Simulation summary

When HgMnCa$_{4}$O$_{6}$ in C2/m is calculated with DFT-PBEsol (remark: doubtful: the cell and its end members may not have kept one structure), the excess enthalpy over a mechanical mixture of Immm Ca$_{2}$HgO$_{3}$ and Immm Ca$_{2}$MnO$_{3}$ is -15.35 meV atom⁻¹.